First-principles data

Within HSE06 on r²SCAN geometries, an O atom (bonded to 3 Ga; 2.71 Å from the defect) at interstitial H (charge +1; as a hydroxyl; nearest metals Ga at 2.4 Å, Ga at 2.5 Å, In at 2.6 Å, Ga at 2.9 Å and In at 3.3 Å) in indium gallium oxide (amorphous, 1 In per 2 Ga) (remark: such values missed their lab check; a learned potential made the glass; includes a lasting rearrangement of the glass) is found to have an oxygen-17 quadrupolar coupling C_Q of 5.21 MHz.
Within HSE06 on r²SCAN geometries, an O atom (bonded to 3 In and 1 Ga; to 4 In without the defect; 3.46 Å from the defect) at an O vacancy holding two H (charge 0; as two H on metals; the missing O was bonded to 1 In, 1 Ga and 1 Zn; nearest metals Ga at 1.7 Å, Zn at 2.1 Å, In at 2.2 Å, Zn at 3.4 Å and Ga at 3.5 Å) in amorphous In-Ga-Zn-O (In:Ga:Zn = 2:1:2) (remark: such values missed their lab check; a learned potential made the glass) is found to have an oxygen-17 quadrupolar coupling C_Q of 3.21 MHz.
An O atom (bonded to 2 Ga and 1 Zn; 2.68 Å from the defect) at interstitial H (charge -1; as H on metal; nearest metals Ga at 1.6 Å, Zn at 2.1 Å, Ga at 2.9 Å, Zn at 3.0 Å and Zn at 3.3 Å) in amorphous Ga-Zn oxide (Ga:Zn = 1:1) was studied in HSE06 on r²SCAN geometries (remark: such values missed their lab check; a learned potential made the glass; usually not the lowest form at this charge), where its oxygen-17 quadrupolar coupling C_Q equals 6.51 MHz.
Within DFT-r2SCAN, an O atom (bonded to 2 In, 1 Ga and 1 Zn; 3.99 Å from the defect) at interstitial H (charge -1; as H on metal; nearest metals In at 1.8 Å, In at 2.0 Å, Ga at 3.2 Å, Zn at 3.3 Å and Ga at 3.5 Å) in amorphous In-Ga-Zn-O (In:Ga:Zn = 3:1:1) (remark: such values missed their lab check; a learned potential made the glass; usually not the lowest form at this charge) is found to have an oxygen-17 quadrupolar coupling C_Q of 2.48 MHz and a quadrupolar asymmetry of 0.61.
Within LAK on r²SCAN geometries, an O atom (neighbours Zn at 1.92 Å (which has 4 O), In at 2.05 Å (5 O), In at 2.07 Å (6 O); 3.07 Å from the defect) at interstitial H (charge -1; as H on metal; nearest metals In at 1.8 Å, In at 2.0 Å, Zn at 2.9 Å, Zn at 3.1 Å and In at 3.4 Å) in indium zinc oxide (amorphous, 2 In per 1 Zn) (remark: such values missed their lab check; a learned potential made the glass; usually not the lowest form at this charge) is found to have an oxygen-17 quadrupolar coupling C_Q of 4.48 MHz and a quadrupolar asymmetry of 0.59.
An O atom (bonded to 1 Ga and 3 Zn at 1.88 to 2.47 Å) in gallium zinc oxide (amorphous, 2 Ga per 1 Zn) (defect-free, quenched sample 3) was studied in r²SCAN with semicore states (remark: such values missed their lab check; a learned potential made the glass), where its oxygen-17 quadrupolar coupling C_Q equals 3.34 MHz.
Within LAK on r²SCAN geometries, an O atom (bonded to 3 In and 1 Ga; 3.92 Å from the defect) at interstitial H (charge -1; as a hydroxyl; nearest metals Ga at 2.3 Å, Ga at 2.4 Å, In at 2.8 Å, In at 3.0 Å and In at 3.1 Å) in indium gallium oxide (amorphous, 3 In per 1 Ga) (remark: such values missed their lab check; a learned potential made the glass; it may ionize in a larger cell; metals trap two of the electrons, and in HSE06 such forms are almost never as stable as charge +1) is found to have an oxygen-17 quadrupolar coupling C_Q of 1.79 MHz.
Within DFT-r2SCAN, an O atom (bonded to 1 In and 3 Zn; 2.91 Å from the defect) (the higher in coupling of 2 such) at an O vacancy holding two H (charge 0; as two H on metals; the missing O was bonded to 4 Zn; nearest metals Zn at 1.7 Å, Zn at 2.0 Å, Zn at 2.5 Å, Zn at 3.1 Å and Zn at 3.4 Å) in indium zinc oxide (amorphous, 1 In per 3 Zn) (remark: such values missed their lab check; a learned potential made the glass; includes a lasting rearrangement of the glass) is found to have an oxygen-17 quadrupolar coupling C_Q of 2.21 MHz and a quadrupolar asymmetry of 0.83.
Within r²SCAN with semicore states, an O atom (bonded to 4 Zn at 1.93 to 2.06 Å) in amorphous In-Ga-Zn-O (In:Ga:Zn = 1:3:6) (defect-free, quenched sample 8) (remark: such values missed their lab check; a learned potential made the glass) is found to have an oxygen-17 quadrupolar coupling C_Q of 1.92 MHz.
Within r²SCAN with semicore states, an O atom (bonded to 3 In at 2.05 to 2.14 Å) in amorphous In-Ga-Zn-O (In:Ga:Zn = 2:1:3) (defect-free, quenched sample 7) (remark: such values missed their lab check; a learned potential made the glass) is found to have an oxygen-17 quadrupolar coupling C_Q of 3.49 MHz.
An O atom (bonded to 1 In and 2 Ga; 2.89 Å from the defect) at interstitial H (charge -1; as a hydroxyl; nearest metals Ga at 2.5 Å, Ga at 2.6 Å, Ga at 2.8 Å, Ga at 3.0 Å and Ga at 3.2 Å) in indium gallium oxide (amorphous, 1 In per 5 Ga) was studied in LAK on r²SCAN geometries (remark: such values missed their lab check; a learned potential made the glass; metals trap two of the electrons, and in HSE06 such forms are almost never as stable as charge +1; includes a lasting rearrangement of the glass), where its oxygen-17 quadrupolar coupling C_Q equals -4.55 MHz.
Within LAK on r²SCAN geometries, an O atom (bonded to 1 In and 2 Zn; 3.65 Å from the defect) at interstitial H (charge -1; as a hydroxyl; nearest metals Zn at 2.4 Å, Ga at 2.6 Å, In at 2.7 Å, In at 2.8 Å and Ga at 3.0 Å) in amorphous In-Ga-Zn oxide (In:Ga:Zn = 2:3:1) (remark: such values missed their lab check; a learned potential made the glass; it may ionize in a larger cell; metals trap two of the electrons, and in HSE06 such forms are almost never as stable as charge +1) is found to have an oxygen-17 quadrupolar coupling C_Q of 3.55 MHz.
An O atom (bonded to 2 Ga and 1 Zn; 3.77 Å from the defect) at interstitial H (charge +1; as a hydroxyl; nearest metals Ga at 2.4 Å, Ga at 2.5 Å, Ga at 2.5 Å, Zn at 3.0 Å and Ga at 3.1 Å) in gallium zinc oxide (amorphous, 5 Ga per 1 Zn) was studied in DFT-r2SCAN (remark: such values missed their lab check; a learned potential made the glass), where its oxygen-17 quadrupolar coupling C_Q equals 6.26 MHz and its quadrupolar asymmetry equals 0.09.
Within HSE06 on r²SCAN geometries, an O atom (bonded to 1 In and 3 Zn; 3.81 Å from the defect) at interstitial H (charge +1; as a hydroxyl; nearest metals In at 2.5 Å, Zn at 2.5 Å, Zn at 2.6 Å, Zn at 2.8 Å and Zn at 2.8 Å) in indium zinc oxide (amorphous, 1 In per 5 Zn) (remark: such values missed their lab check; a learned potential made the glass; includes a lasting rearrangement of the glass) is found to have an oxygen-17 quadrupolar coupling C_Q of 1.96 MHz.
Within LAK on r²SCAN geometries, an O atom (bonded to 3 Ga; 2.85 Å from the defect) at interstitial H (charge -1; as H on metal; nearest metals Ga at 1.6 Å, Ga at 1.8 Å, Ga at 2.8 Å, Ga at 2.8 Å and Ga at 3.0 Å) in Ga$_{2}$O$_{3}$ (amorphous) (remark: such values missed their lab check; a learned potential made the glass; usually not the lowest form at this charge; includes a lasting rearrangement of the glass) is found to have an oxygen-17 quadrupolar coupling C_Q of 5.76 MHz.
An O atom (bonded to 1 In, 1 Ga and 1 Zn; 3.30 Å from the defect) at an O vacancy (charge 0; the missing O was bonded to 1 In, 1 Ga and 1 Zn; nearest metals In at 1.8 Å, Ga at 2.5 Å, Zn at 2.6 Å, Zn at 2.7 Å and In at 3.3 Å) in amorphous In-Ga-Zn oxide (In:Ga:Zn = 3:2:1) was studied in DFT-r2SCAN (remark: such values missed their lab check; a learned potential made the glass; it may ionize in a larger cell), where its oxygen-17 quadrupolar coupling C_Q equals 4.47 MHz and its quadrupolar asymmetry equals 0.69.
An O atom (bonded to 3 In; 2.52 Å from the defect) at an O vacancy holding two H (charge 0; as two H on metals; the missing O was bonded to 3 In; nearest metals In at 2.2 Å, In at 2.3 Å, In at 2.4 Å, In at 3.2 Å and In at 3.2 Å) in In$_{2}$O$_{3}$ (amorphous) was studied in HSE06 on r²SCAN geometries (remark: such values missed their lab check; a learned potential made the glass), where its oxygen-17 quadrupolar coupling C_Q equals 5.37 MHz.
Within DFT-r2SCAN, an O atom (bonded to 1 Ga and 2 Zn; 2.68 Å from the defect) at an O vacancy (charge +2; the missing O was bonded to 4 Zn; nearest metals Zn at 2.4 Å, Zn at 2.5 Å, Zn at 2.7 Å, Zn at 2.8 Å and Zn at 3.2 Å) in gallium zinc oxide (amorphous, 1 Ga per 2 Zn) (remark: such values missed their lab check; a learned potential made the glass) is found to have an oxygen-17 quadrupolar coupling C_Q of 3.42 MHz and a quadrupolar asymmetry of 0.50.
Within DFT-r2SCAN, an O atom (bonded to 2 In and 1 Zn; to 3 In and 1 Zn without the defect; 2.56 Å from the defect) at interstitial H (charge +1; as a hydroxyl; nearest metals Zn at 2.6 Å, In at 2.7 Å, In at 3.0 Å, In at 3.0 Å and In at 3.0 Å) in amorphous In-Ga-Zn-O (In:Ga:Zn = 2:1:1) (remark: such values missed their lab check; a learned potential made the glass; includes a lasting rearrangement of the glass) is found to have an oxygen-17 quadrupolar coupling C_Q of -3.65 MHz and a quadrupolar asymmetry of 0.62.
Within LAK on r²SCAN geometries, an O atom (bonded to 4 Zn; 3.47 Å from the defect) at an O vacancy (charge 0; the missing O was bonded to 1 In and 3 Zn; nearest metals In at 1.5 Å, Zn at 1.9 Å, Zn at 2.2 Å, Zn at 2.9 Å and Zn at 3.3 Å) in amorphous In-Zn oxide (In:Zn = 1:1) (remark: such values missed their lab check; a learned potential made the glass) is found to have an oxygen-17 quadrupolar coupling C_Q of 2.40 MHz.
Within HSE06 on r²SCAN geometries, an O atom (bonded to 4 Zn; 3.82 Å from the defect) at interstitial H (charge -1; as a hydroxyl; nearest metals Zn at 2.2 Å, Zn at 2.4 Å, Zn at 2.4 Å, Zn at 2.4 Å and Zn at 2.8 Å) in gallium zinc oxide (amorphous, 1 Ga per 5 Zn) (remark: such values missed their lab check; a learned potential made the glass; it may ionize in a larger cell; metals trap two of the electrons, and in HSE06 such forms are almost never as stable as charge +1; includes a lasting rearrangement of the glass; the sign means little, as η is near 1) is found to have an oxygen-17 quadrupolar coupling C_Q of 1.83 MHz.
An O atom (neighbours Ga at 1.88 Å (which has 4 O), Ga at 1.89 Å (5 O), Ga at 1.92 Å (4 O); 2.36 Å from the defect) at interstitial H (charge -1; as H on metal; nearest metals Ga at 1.7 Å, Ga at 2.0 Å, In at 3.1 Å, In at 3.1 Å and In at 3.3 Å) in indium gallium oxide (amorphous, 1 In per 1 Ga) was studied in DFT-r2SCAN (remark: such values missed their lab check; a learned potential made the glass; usually not the lowest form at this charge), where its oxygen-17 quadrupolar coupling C_Q equals 4.47 MHz and its quadrupolar asymmetry equals 0.31.
An O atom (bonded to 2 In, 1 Ga and 1 Zn; to 1 In, 1 Ga and 1 Zn without the defect; 3.67 Å from the defect) at an O vacancy with one H 3.5 Å away (charge -1; as H on metal; the missing O was bonded to 1 In and 3 Zn; the metals nearest to the vacant site are In at 1.6 Å, In at 1.8 Å, Zn at 2.0 Å, Zn at 3.6 Å and In at 3.9 Å) in melt-quenched amorphous InGaZnO$_{4}$ (quench rate 270 K/ps) was studied in DFT-r2SCAN (remark: such values missed their lab check; a learned potential made the glass; metals trap two of the electrons, and in HSE06 such forms are almost never as stable as charge +1; includes a lasting rearrangement of the glass), where its oxygen-17 quadrupolar coupling C_Q equals 4.10 MHz and its quadrupolar asymmetry equals 0.24.
An O atom (bonded to 2 In and 1 Ga; 3.17 Å from the defect) at interstitial H (charge -1; as a hydroxyl; nearest metals In at 2.5 Å, In at 2.7 Å, In at 2.8 Å, Ga at 2.8 Å and Ga at 2.9 Å) in amorphous In-Ga-Zn-O (In:Ga:Zn = 10:1:1) was studied in LAK on r²SCAN geometries (remark: such values missed their lab check; a learned potential made the glass; it may ionize in a larger cell; metals trap two of the electrons, and in HSE06 such forms are almost never as stable as charge +1), where its oxygen-17 quadrupolar coupling C_Q equals -4.02 MHz.